Computed values

With r2SCAN+rVV10, we obtain for the (103) facet of As2 B1 Be1 K1 (#119) an E_surf of 0.31 J/m2. Calculations on the (111) facet of Heusler Ru2TiAl (#225) with DFT (r2SCAN) yield an E_surf of 2.88 J/m2. With DFT (r2SCAN), we obtain for the (110) surface of Hf2Ni (Fd-3m) (no spin) an E_surf of 2.08 J/m2. With DFT (r2SCAN), we obtain for the (511) facet of pyrite-type NiS2 (#205) (remark: may be polar) an E_surf of 0.72 J/m2. Calculations on the (001) surface of ScSbS3 (P21/m) with r2SCAN+rVV10 yield an E_surf of 0.14 J/m2. Calculations on the (11-20) facet of Cr2 Ni1 O7 (#176) with r2SCAN+U yield an E_surf of 0.37 J/m2. Calculations on the (110) facet of Al1 As4 Cd1 Ga1 Si1 (#113) with DFT (r2SCAN) yield an E_surf of 0.71 J/m2. With r2SCAN+rVV10, we obtain for the (01-12) facet of F8 S1 Si1 (#160) (remark: may be polar) an E_surf of 0.17 J/m2.